Relaxed structures from a DFT study of Al on Si's site near the interface of SiO2 on the polar faces of 4H-SiC

They can include metastable forms and reference structures, such as a clean host or a free molecule. Learned potentials proposed many of the starting structures, and made any amorphous part.

A periodic cell (AlC91H8O63Si119, net moment 1 μB), relaxed in r2SCAN:
282
Lattice="11.0972 0 0 -0.4268 11.089 0 -0.8096 0.6209 25.9901" pbc="T T T"
O 8.728 6.672 0.13
C 9.598 5.685 0.332
C 4.104 4.612 0.497
C 4.968 1.647 0.631
C 6.016 6.871 0.641
C 3.154 7.63 0.624
C 10.893 0.079 0.742
C 7.977 1.081 0.749
C 1.123 5.203 0.719
C 8.274 9.201 0.654
C 2.333 10.545 0.749
C 1.942 2.338 0.759
C 10.103 2.958 0.786
C 7.101 3.934 0.756
C 0.17 8.251 0.779
C 5.307 9.833 0.779
Si 3.663 2.89 1.226
Si 2.845 5.842 1.185
Si 6.624 2.212 1.341
Si 8.85 4.219 1.349
Si 5.769 5.158 1.27
Al 7.703 7.485 1.322
Si 4.851 8.102 1.322
Si 1.893 8.811 1.334
Si 7.029 10.376 1.27
Si 1.485 0.636 1.372
Si 0.68 3.512 1.402
Si -0.064 6.513 1.371
Si 9.968 9.488 1.356
Si 4.048 11.052 1.351
Si 9.674 1.306 1.496
C 2.787 5.835 3.127
C 6.617 2.156 3.226
C 3.648 2.892 3.157
C 8.779 4.349 3.22
C 5.758 5.112 3.178
C -0.205 6.541 3.221
C 4.893 8.075 3.211
C 1.916 8.797 3.22
C 10.015 9.509 3.242
C 7.045 10.315 3.193
C 4.051 11.037 3.232
C 1.489 0.654 3.254
C 9.628 1.368 3.328
C 0.655 3.585 3.267
C 7.904 7.307 3.26
Si 5.335 3.391 3.834
Si 2.375 4.115 3.821
Si 7.47 5.594 3.828
Si 4.483 6.341 3.82
Si 1.521 7.062 3.83
Si 6.615 8.563 3.834
Si 6.187 0.429 3.856
Si 3.204 1.173 3.852
Si 0.234 1.875 3.922
Si 8.326 2.623 3.872
Si 10.477 4.824 3.874
Si 9.595 7.789 3.858
Si 3.624 9.305 3.857
Si 0.63 10.015 3.871
Si 8.74 10.735 3.896
C 6.186 0.414 5.749
C 5.332 3.376 5.736
C 2.365 4.118 5.73
C 7.465 5.579 5.731
C 4.477 6.338 5.724
C 1.508 7.063 5.728
C 6.606 8.561 5.735
C 3.201 1.167 5.755
C 0.22 1.887 5.793
C 8.319 2.625 5.755
C 10.465 4.841 5.753
C 9.615 7.795 5.752
C 3.623 9.299 5.753
C 0.638 10.022 5.766
C 8.742 10.743 5.776
Si 7.887 7.316 6.345
Si 1.5 0.659 6.401
Si 9.597 1.385 6.381
Si 6.605 2.134 6.371
Si 3.634 2.886 6.383
Si 0.66 3.62 6.376
Si 8.748 4.353 6.364
Si 5.754 5.104 6.355
Si 2.784 5.837 6.374
Si -0.198 6.57 6.364
Si 4.903 8.063 6.368
Si 1.923 8.791 6.38
Si 10.029 9.519 6.392
Si 7.031 10.271 6.393
Si 4.053 11.021 6.387
C 8.749 4.352 8.243
C 5.744 5.108 8.24
C -0.196 6.575 8.241
C 7.88 7.327 8.228
C 1.494 0.664 8.29
C 9.592 1.386 8.255
C 6.598 2.124 8.256
C 3.63 2.881 8.283
C 0.66 3.623 8.255
C 2.775 5.838 8.274
C 4.901 8.06 8.264
C 1.921 8.79 8.273
C 10.026 9.528 8.278
C 7.029 10.276 8.285
C 4.05 11.017 8.284
Si 10.054 3.102 8.85
Si 7.009 3.855 8.837
Si 9.177 6.109 8.824
Si 7.889 0.914 8.915
Si 4.899 1.648 8.938
Si 1.925 2.396 8.923
Si 4.05 4.605 8.916
Si 1.068 5.342 8.909
Si 6.181 6.828 8.886
Si 3.203 7.561 8.915
Si 0.212 8.295 8.899
Si 8.31 9.04 8.9
Si 5.323 9.78 8.922
Si 2.346 10.517 8.914
Si -0.65 11.26 8.906
C 10.062 3.092 10.712
C 6.996 3.846 10.689
C 9.173 6.116 10.675
C 7.889 0.919 10.827
C 1.919 2.405 10.831
C 4.049 4.606 10.825
C 1.063 5.339 10.82
C 6.178 6.827 10.786
C 3.203 7.564 10.823
C 0.204 8.291 10.791
C 8.306 9.042 10.798
C 5.32 9.781 10.828
C 2.338 10.52 10.804
C -0.657 11.27 10.8
C 4.892 1.647 10.869
Si 8.743 4.351 11.108
Si 1.483 0.671 11.414
Si 5.782 5.09 11.395
Si -0.247 6.558 11.401
Si 7.892 7.296 11.394
Si 1.906 8.795 11.423
Si 10.023 9.539 11.4
Si 7.03 10.277 11.446
Si 9.598 1.422 11.455
Si 6.617 2.161 11.455
Si 3.611 2.897 11.504
Si 0.615 3.618 11.459
Si 2.775 5.84 11.458
Si 4.912 8.057 11.468
Si 4.031 10.995 11.484
C 8.746 4.337 12.833
C 1.483 0.673 13.273
C 5.822 5.078 13.278
C -0.278 6.531 13.305
C 7.907 7.269 13.293
C 1.884 8.793 13.298
C 10.022 9.556 13.271
C 7.026 10.279 13.338
C 9.591 1.45 13.435
C 6.627 2.175 13.39
C 0.572 3.622 13.414
C 2.79 5.855 13.366
C 4.925 8.052 13.415
C 4.024 10.978 13.407
C 3.589 2.916 13.472
Si 7.644 5.436 13.809
Si 8.363 2.877 13.891
Si 10.203 4.79 13.86
Si 4.559 6.296 13.932
Si 1.427 7.07 13.903
Si 9.602 7.813 13.858
Si 0.622 10.041 13.894
Si 8.735 10.777 13.937
Si 6.171 0.428 13.974
Si 3.167 1.142 13.977
Si 0.232 1.871 13.999
Si 5.354 3.41 13.972
Si 2.252 4.192 14.05
Si 6.668 8.525 13.974
Si 3.56 9.214 14.04
C 8.727 4.404 15.159
H 1.265 7.145 15.35
O 9.543 7.949 15.491
O 0.667 10.207 15.542
O 6.039 0.448 15.59
O 2.954 1.017 15.61
O 5.512 3.623 15.606
O 4.789 6.16 15.564
O 6.993 8.568 15.609
O 8.741 10.524 15.571
O 0.43 1.657 15.662
O 1.991 4.478 15.667
O 3.319 8.944 15.658
Si 8.492 9.013 16.141
Si 1.524 0.538 16.237
H 8.707 4.447 16.245
Si 5.18 4.91 16.533
H 10.383 1.767 17.074
Si 2.392 5.13 17.105
O 2.441 6.746 17.101
Si 3.064 8.248 17.118
Si 6.194 0.775 17.152
O 7.421 1.815 17.308
O 3.872 4.561 17.419
O 6.267 5.284 17.664
O 8.759 8.97 17.71
O 4.857 1.486 17.755
O 4.524 8.194 17.793
O 1.193 11.491 17.843
O 9.993 1.545 17.932
O 6.055 10.432 17.873
O 2.063 9.096 18.071
O 1.482 4.589 18.329
Si 8.588 2.171 18.372
O 8.717 3.79 18.531
Si 5.564 9.084 18.636
O 8.944 6.492 18.703
Si 8.376 7.996 18.938
O 6.764 8.075 19.025
Si 1.454 10.311 18.956
Si 4.536 2.239 19.162
O 2.98 2.648 19.333
Si 5.873 5.052 19.262
O 5.485 3.496 19.432
Si 8.693 5.092 19.496
Si 1.848 3.741 19.677
H 4.818 5.946 19.727
O 0.062 9.98 19.704
O 8.139 1.454 19.752
O 4.847 9.562 19.989
O 7.217 5.253 20.144
O 0.499 3.014 20.209
O 2.492 10.669 20.166
O 4.95 1.17 20.292
O 9.007 8.594 20.285
O 9.783 4.889 20.668
Si 4.041 10.771 20.67
Si 10.05 9.686 20.847
O 2.339 4.737 20.892
Si 8.638 1.176 21.256
Si -0.548 3.607 21.31
O 9.232 11.006 21.296
O 9.474 2.49 21.72
O 0.836 6.678 21.881
O 7.316 0.943 22.173
Si 1.568 5.269 22.227
O -0.364 9.015 22.156
O 4.485 10.682 22.225
O 0.37 4.185 22.54
Si 0.057 7.661 22.901
Si 5.596 11.55 23.042
O 2.51 5.552 23.512
O 9.844 6.909 23.562
O 5.217 1.622 23.791
O 1.086 7.964 24.111
O 4.07 3.717 24.193
O 8.867 4.452 24.16
O 3.881 8.154 24.195
O 6.617 8.308 24.239
O 9.776 1.993 24.285
O 5.084 5.999 24.279
O 2.413 10.126 24.331
O 8.713 10.36 24.28
O 6.145 10.712 24.288
O 0.019 11.208 24.317
O 2.625 1.588 24.371
Si 3.679 5.198 24.589
Si 4.077 2.226 24.734
Si 9.683 5.776 24.712
Si 5.277 7.537 24.789
Si 2.43 8.57 24.765
Si 7.292 9.722 24.819
Si 1.513 11.317 24.898
Si 9.646 11.587 24.862
Si 8.835 3.07 25.05
O 7.461 2.142 25.334
O 0.118 5.521 25.29
H 1.032 2.987 25.656
H 6.301 4.524 25.651
H -0.637 8.859 25.673
H 4.474 10.464 25.675

A periodic cell (AlC91H8O63Si119, net moment 1 μB), relaxed in r2SCAN:
282
Lattice="11.0972 0 0 -0.4268 11.089 0 -0.8096 0.6209 25.9901" pbc="T T T"
C 4.047 4.619 0.498
C 4.931 1.631 0.643
C 3.164 7.628 0.615
C 7.956 1.048 0.734
C 0.965 5.282 0.703
C 9.292 5.956 0.743
C 6.092 6.832 0.666
C 8.304 9.106 0.667
C 10.868 0.114 0.751
C 1.888 2.378 0.756
C 10.019 3.026 0.768
C 7.021 3.886 0.768
C 0.189 8.302 0.793
C 5.31 9.812 0.777
C 2.325 10.562 0.752
Si 3.624 2.893 1.231
Si 2.766 5.861 1.169
Si 6.591 2.172 1.346
Si 5.727 5.136 1.288
Si 4.884 8.076 1.323
Si 1.903 8.826 1.337
Si 7.043 10.321 1.264
Si 1.465 0.659 1.374
Si 0.6 3.562 1.382
Si 8.73 4.273 1.385
Si -0.203 6.622 1.447
Al 7.837 7.354 1.363
Si 9.975 9.513 1.37
Si 4.041 11.038 1.358
Si 9.635 1.346 1.488
C 2.752 5.842 3.119
C 6.596 2.147 3.233
C 3.623 2.895 3.159
C 5.732 5.108 3.193
C 4.885 8.068 3.213
C 1.91 8.804 3.227
C 7.039 10.306 3.191
C 4.039 11.032 3.238
C 1.473 0.666 3.255
C 9.605 1.383 3.324
C 0.62 3.607 3.256
C 8.738 4.351 3.253
C -0.22 6.572 3.285
C 7.891 7.309 3.316
C 10.004 9.519 3.256
Si 5.313 3.385 3.84
Si 2.345 4.122 3.817
Si 4.457 6.339 3.822
Si 6.604 8.56 3.844
Si 6.177 0.422 3.859
Si 3.189 1.174 3.854
Si 0.213 1.89 3.917
Si 8.301 2.626 3.887
Si 10.445 4.84 3.886
Si 7.443 5.597 3.865
Si 1.504 7.073 3.851
Si 9.577 7.806 3.905
Si 3.615 9.302 3.862
Si 0.621 10.024 3.877
Si 8.729 10.745 3.898
C 5.315 3.377 5.743
C 2.345 4.123 5.73
C 4.458 6.34 5.729
C 1.498 7.07 5.746
C 6.589 8.566 5.748
C 6.173 0.414 5.754
C 3.187 1.17 5.758
C 0.204 1.895 5.792
C 8.301 2.627 5.768
C 10.445 4.848 5.767
C 7.444 5.582 5.759
C 9.599 7.808 5.787
C 3.611 9.301 5.759
C 0.626 10.028 5.774
C 8.728 10.751 5.781
Si 1.485 0.667 6.404
Si 9.582 1.391 6.388
Si 6.588 2.135 6.378
Si 3.616 2.89 6.386
Si 0.642 3.627 6.381
Si 8.73 4.356 6.379
Si 5.733 5.106 6.366
Si 2.768 5.841 6.383
Si -0.211 6.577 6.378
Si 7.869 7.323 6.364
Si 4.888 8.065 6.375
Si 1.911 8.797 6.39
Si 10.017 9.53 6.406
Si 7.018 10.275 6.4
Si 4.041 11.023 6.391
C 7.866 7.331 8.244
C 1.482 0.67 8.294
C 9.581 1.391 8.262
C 6.585 2.127 8.263
C 3.616 2.885 8.287
C 0.647 3.627 8.261
C 8.736 4.355 8.256
C 5.728 5.11 8.251
C 2.762 5.841 8.283
C -0.208 6.579 8.254
C 4.888 8.063 8.272
C 1.91 8.796 8.282
C 10.015 9.537 8.29
C 7.018 10.28 8.293
C 4.038 11.02 8.289
Si 6.996 3.858 8.845
Si 9.165 6.113 8.835
Si 7.877 0.918 8.922
Si 4.886 1.652 8.943
Si 1.913 2.401 8.928
Si 10.043 3.106 8.858
Si 4.036 4.608 8.924
Si 1.056 5.345 8.918
Si 6.167 6.831 8.895
Si 3.191 7.565 8.922
Si 0.201 8.3 8.909
Si 8.3 9.045 8.91
Si 5.312 9.783 8.927
Si 2.334 10.522 8.92
Si -0.661 11.267 8.915
C 10.054 3.096 10.72
C 6.987 3.849 10.697
C 9.164 6.12 10.685
C 7.88 0.923 10.833
C 1.91 2.41 10.836
C 4.04 4.61 10.832
C 1.054 5.343 10.829
C 6.168 6.83 10.794
C 3.194 7.568 10.83
C 0.196 8.295 10.8
C 8.298 9.045 10.806
C 5.312 9.784 10.832
C 2.329 10.524 10.809
C -0.666 11.275 10.808
C 4.882 1.651 10.873
Si 8.735 4.355 11.115
Si 1.474 0.676 11.419
Si 5.773 5.093 11.401
Si -0.256 6.561 11.409
Si 7.884 7.3 11.401
Si 1.898 8.8 11.429
Si 10.015 9.543 11.408
Si 7.022 10.28 11.45
Si 9.589 1.426 11.463
Si 6.608 2.164 11.461
Si 3.603 2.901 11.508
Si 0.606 3.622 11.466
Si 2.766 5.844 11.466
Si 4.903 8.06 11.473
Si 4.023 10.998 11.486
C 8.74 4.339 12.84
C 1.478 0.678 13.277
C 5.816 5.081 13.283
C -0.284 6.535 13.313
C 7.902 7.272 13.3
C 1.879 8.797 13.304
C 10.017 9.559 13.279
C 7.022 10.28 13.339
C 9.585 1.454 13.442
C 6.62 2.177 13.396
C 0.566 3.627 13.421
C 2.784 5.859 13.373
C 4.92 8.055 13.418
C 4.02 10.981 13.408
C 3.584 2.921 13.473
Si 7.637 5.439 13.815
Si 8.356 2.88 13.897
Si 10.196 4.794 13.867
Si 4.555 6.299 13.937
Si 1.421 7.074 13.911
Si 9.597 7.816 13.865
Si 0.619 10.046 13.899
Si 8.73 10.779 13.943
Si 6.169 0.427 13.973
Si 3.165 1.147 13.973
Si 0.227 1.875 14.004
Si 5.348 3.413 13.976
Si 6.662 8.528 13.978
Si 3.557 9.217 14.043
Si 2.248 4.195 14.055
C 8.72 4.407 15.165
H 1.26 7.15 15.357
O 9.538 7.952 15.498
O 0.672 10.214 15.547
O 6.053 0.427 15.59
O 2.96 1.028 15.605
O 5.509 3.624 15.61
O 4.789 6.164 15.569
O 6.987 8.569 15.613
O 8.734 10.526 15.578
O 0.431 1.663 15.666
O 1.993 4.478 15.673
O 3.325 8.944 15.661
Si 8.486 9.015 16.146
Si 1.533 0.548 16.232
H 8.7 4.449 16.251
Si 5.183 4.913 16.535
Si 6.218 0.748 17.149
H 10.398 1.749 17.095
Si 2.396 5.131 17.11
O 2.438 6.748 17.108
Si 3.076 8.244 17.119
O 7.447 1.784 17.309
O 3.878 4.568 17.425
O 4.882 1.465 17.742
O 6.273 5.283 17.666
O 8.75 8.97 17.715
O 4.54 8.174 17.789
O 1.223 11.509 17.833
O 6.072 10.409 17.878
O 10.014 1.534 17.957
O 2.088 9.106 18.072
O 1.495 4.58 18.337
Si 8.601 2.156 18.38
O 8.717 3.779 18.512
Si 5.571 9.066 18.642
O 8.944 6.487 18.696
Si 8.384 7.991 18.945
Si 1.471 10.327 18.941
Si 4.554 2.216 19.144
O 6.773 8.067 19.054
O 2.989 2.596 19.28
Si 5.88 5.041 19.261
O 5.485 3.485 19.423
Si 8.698 5.081 19.478
O 0.051 10.017 19.639
Si 1.881 3.697 19.656
H 4.831 5.937 19.736
O 8.148 1.458 19.77
O 4.835 9.546 19.983
O 7.228 5.233 20.141
O 0.526 2.993 20.202
O 2.49 10.672 20.173
O 4.967 1.157 20.283
O 9.04 8.587 20.283
O 9.802 4.874 20.634
Si 4.045 10.764 20.668
Si 10.083 9.7 20.81
O 2.436 4.642 20.883
Si 8.657 1.173 21.271
Si -0.523 3.606 21.289
O 9.246 10.995 21.301
O 9.511 2.484 21.721
O 1.072 6.708 21.738
O -0.228 9.035 22.065
O 7.337 0.94 22.2
Si 1.654 5.251 22.17
O 4.5 10.674 22.219
O 0.397 4.236 22.493
Si 0.212 7.649 22.736
Si 5.613 11.52 23.056
O 9.985 6.785 23.171
O 2.519 5.505 23.514
O 5.221 1.563 23.838
O 1.145 7.926 24.035
O 8.858 4.43 24.071
O 4.111 3.697 24.217
O 3.938 8.184 24.232
O 9.77 2.013 24.3
O 5.076 5.986 24.286
O 6.701 8.225 24.313
O 2.398 10.121 24.329
O 8.719 10.367 24.293
O 6.154 10.626 24.27
O 0.009 11.225 24.325
O 2.619 1.588 24.363
Si 9.63 5.833 24.41
Si 3.68 5.173 24.601
Si 4.075 2.203 24.75
Si 5.311 7.508 24.819
Si 2.452 8.564 24.752
Si 7.324 9.682 24.835
Si 1.506 11.319 24.9
Si 9.639 11.607 24.874
Si 8.804 3.094 25.033
O 7.446 2.131 25.319
O -0.081 5.69 25.282
O 8.605 6.705 25.352
H 0.997 3.009 25.65
H 6.247 4.489 25.664
H -0.638 8.866 25.688
H 4.471 10.445 25.674

A periodic cell (AlC91H8O63Si119, charge +1), relaxed in r2SCAN:
282
Lattice="11.0972 0 0 -0.4268 11.089 0 -0.8096 0.6209 25.9901" pbc="T T T"
O 8.737 6.675 0.142
C 9.584 5.681 0.314
C 4.091 4.61 0.492
C 4.965 1.645 0.629
C 6.017 6.865 0.634
C 3.156 7.626 0.617
C 8.284 9.199 0.645
C 10.895 0.082 0.736
C 7.986 1.076 0.732
C 1.101 5.195 0.695
C 2.336 10.545 0.745
C 1.94 2.337 0.753
C 10.095 2.959 0.78
C 7.096 3.924 0.751
C 0.179 8.254 0.771
C 5.307 9.83 0.775
Si 3.659 2.888 1.226
Si 2.845 5.851 1.189
Si 6.614 2.201 1.341
Si 5.761 5.155 1.27
Al 7.697 7.482 1.331
Si 4.853 8.101 1.321
Si 1.904 8.816 1.335
Si 7.023 10.364 1.276
Si 1.488 0.635 1.37
Si 0.674 3.502 1.401
Si 8.844 4.211 1.356
Si -0.047 6.533 1.381
Si 9.976 9.494 1.356
Si 4.048 11.05 1.351
Si 9.677 1.302 1.495
C 2.784 5.833 3.123
C 6.619 2.15 3.22
C 3.647 2.89 3.154
C 8.778 4.348 3.219
C 5.756 5.109 3.173
C -0.203 6.538 3.216
C 4.894 8.072 3.208
C 1.919 8.796 3.217
C 10.018 9.508 3.239
C 7.047 10.312 3.191
C 4.052 11.034 3.23
C 1.49 0.653 3.251
C 9.629 1.366 3.324
C 0.654 3.584 3.262
C 7.905 7.308 3.26
Si 5.334 3.388 3.834
Si 2.374 4.112 3.823
Si 7.469 5.593 3.831
Si 4.484 6.34 3.822
Si 1.527 7.065 3.836
Si 6.614 8.562 3.84
Si 6.185 0.427 3.86
Si 3.204 1.171 3.853
Si 0.235 1.872 3.923
Si 8.326 2.62 3.874
Si 10.477 4.82 3.874
Si 9.595 7.792 3.861
Si 3.625 9.305 3.861
Si 0.632 10.016 3.873
Si 8.742 10.734 3.897
C 6.187 0.412 5.748
C 5.333 3.374 5.732
C 2.365 4.116 5.728
C 10.466 4.841 5.75
C 7.465 5.578 5.729
C 4.476 6.336 5.721
C 1.509 7.062 5.727
C 9.615 7.794 5.75
C 6.606 8.559 5.735
C 3.202 1.165 5.753
C 0.221 1.886 5.791
C 8.32 2.623 5.753
C 3.623 9.297 5.752
C 0.639 10.021 5.765
C 8.742 10.742 5.774
Si 7.888 7.314 6.349
Si 1.501 0.658 6.404
Si 9.598 1.384 6.384
Si 6.606 2.131 6.374
Si 3.634 2.883 6.385
Si 0.66 3.618 6.378
Si 8.748 4.351 6.365
Si 5.754 5.101 6.357
Si 2.784 5.834 6.377
Si -0.197 6.567 6.366
Si 4.903 8.061 6.372
Si 1.924 8.79 6.384
Si 10.031 9.518 6.395
Si 7.032 10.27 6.397
Si 4.054 11.019 6.391
C 8.749 4.352 8.241
C 5.743 5.107 8.239
C -0.196 6.575 8.24
C 7.88 7.326 8.228
C 1.495 0.664 8.289
C 9.592 1.386 8.254
C 6.598 2.123 8.255
C 3.63 2.881 8.281
C 0.66 3.623 8.253
C 2.774 5.838 8.272
C 4.901 8.059 8.264
C 1.922 8.79 8.273
C 10.026 9.528 8.277
C 7.029 10.275 8.285
C 4.05 11.016 8.284
Si 7.01 3.853 8.839
Si 9.179 6.108 8.827
Si 7.889 0.912 8.919
Si 4.899 1.647 8.942
Si 1.926 2.395 8.926
Si 10.055 3.1 8.853
Si 4.051 4.604 8.919
Si 1.069 5.341 8.912
Si 6.182 6.827 8.889
Si 3.204 7.561 8.919
Si 0.213 8.294 8.903
Si 8.311 9.039 8.905
Si 5.324 9.779 8.927
Si 2.347 10.516 8.918
Si -0.649 11.259 8.91
C 10.063 3.092 10.712
C 6.996 3.846 10.689
C 9.173 6.117 10.675
C 7.889 0.92 10.827
C 1.919 2.406 10.83
C 4.049 4.607 10.825
C 1.063 5.34 10.82
C 6.178 6.828 10.786
C 3.203 7.565 10.823
C 0.204 8.292 10.791
C 8.305 9.042 10.799
C 5.319 9.781 10.829
C 2.337 10.52 10.804
C -0.657 11.271 10.8
C 4.891 1.648 10.869
Si 8.742 4.353 11.111
Si 1.482 0.673 11.418
Si 5.781 5.091 11.399
Si -0.248 6.559 11.406
Si 7.891 7.298 11.399
Si 1.905 8.797 11.428
Si 10.022 9.54 11.405
Si 9.596 1.424 11.461
Si 6.616 2.162 11.461
Si 3.611 2.899 11.509
Si 0.614 3.62 11.464
Si 2.774 5.842 11.463
Si 4.911 8.058 11.474
Si 7.029 10.278 11.451
Si 4.03 10.996 11.489
C 8.747 4.337 12.834
C 1.483 0.675 13.273
C 5.823 5.079 13.278
C -0.279 6.532 13.307
C 7.908 7.269 13.295
C 1.883 8.794 13.299
C 10.022 9.556 13.272
C 7.026 10.28 13.339
C 9.591 1.451 13.435
C 6.627 2.176 13.391
C 0.572 3.623 13.413
C 2.79 5.856 13.367
C 4.925 8.053 13.416
C 4.024 10.978 13.408
C 3.589 2.917 13.471
Si 7.644 5.436 13.813
Si 8.362 2.878 13.896
Si 10.202 4.792 13.865
Si 4.56 6.297 13.937
Si 1.427 7.072 13.908
Si 9.602 7.815 13.864
Si 0.622 10.043 13.898
Si 8.735 10.778 13.941
Si 6.171 0.429 13.979
Si 3.167 1.143 13.98
Si 0.232 1.872 14.003
Si 5.354 3.412 13.977
Si 6.668 8.527 13.979
Si 3.559 9.215 14.045
Si 2.252 4.194 14.054
C 8.727 4.406 15.161
H 1.263 7.147 15.354
O 9.543 7.952 15.494
O 0.668 10.21 15.543
O 6.037 0.448 15.592
O 2.954 1.02 15.611
O 5.513 3.625 15.607
O 4.791 6.161 15.566
O 6.994 8.57 15.611
O 8.741 10.526 15.573
O 0.431 1.661 15.662
O 1.988 4.48 15.667
O 3.317 8.944 15.66
Si 8.492 9.016 16.147
Si 1.525 0.542 16.24
H 8.707 4.449 16.247
Si 5.18 4.911 16.538
H 10.392 1.776 17.088
Si 2.39 5.131 17.108
O 2.439 6.747 17.1
Si 3.062 8.248 17.122
Si 6.197 0.775 17.155
O 7.427 1.813 17.302
O 3.869 4.561 17.419
O 6.265 5.285 17.669
O 8.759 8.975 17.714
O 4.862 1.491 17.757
O 4.523 8.196 17.795
O 1.195 11.497 17.843
O 9.997 1.55 17.942
O 6.056 10.432 17.874
O 2.06 9.098 18.072
O 1.479 4.589 18.331
Si 8.587 2.174 18.37
O 8.713 3.793 18.529
Si 5.564 9.085 18.638
O 8.944 6.495 18.702
Si 8.375 7.998 18.94
O 6.764 8.077 19.029
Si 1.452 10.314 18.955
Si 4.537 2.242 19.164
O 2.979 2.645 19.332
Si 5.872 5.056 19.267
O 5.482 3.5 19.441
Si 8.69 5.096 19.493
Si 1.847 3.737 19.674
H 4.816 5.951 19.731
O 0.057 9.992 19.699
O 8.133 1.459 19.751
O 4.847 9.563 19.992
O 7.217 5.257 20.148
O 0.5 3.012 20.213
O 2.488 10.669 20.169
O 4.949 1.172 20.296
O 9.009 8.593 20.289
O 9.782 4.892 20.665
Si 4.038 10.772 20.666
Si 10.047 9.694 20.84
O 2.34 4.732 20.893
Si 8.636 1.181 21.252
Si -0.552 3.61 21.305
O 9.225 11.008 21.3
O 9.471 2.493 21.723
O 0.844 6.685 21.871
O 7.317 0.948 22.178
Si 1.564 5.27 22.216
O -0.358 9.03 22.152
O 4.478 10.683 22.226
O 0.359 4.197 22.541
Si 0.065 7.672 22.882
Si 5.594 11.547 23.032
O 2.501 5.553 23.512
O 9.847 6.917 23.546
O 5.224 1.614 23.804
O 1.085 7.965 24.108
O 4.071 3.715 24.194
O 8.858 4.454 24.158
O 3.888 8.156 24.191
O 6.632 8.292 24.244
O 9.774 1.993 24.283
O 5.083 5.993 24.278
O 2.42 10.126 24.331
O 8.717 10.357 24.276
O 6.144 10.699 24.279
O 0.021 11.205 24.314
O 2.623 1.59 24.37
Si 3.673 5.196 24.576
Si 4.076 2.223 24.728
Si 9.682 5.781 24.681
Si 5.279 7.532 24.777
Si 2.433 8.569 24.752
Si 7.296 9.718 24.802
Si 1.516 11.316 24.891
Si 9.65 11.586 24.852
Si 8.833 3.068 25.041
O 7.457 2.137 25.334
O 0.11 5.526 25.285
H 6.298 4.511 25.646
H 1.032 2.986 25.65
H -0.62 8.857 25.665
H 4.479 10.461 25.671
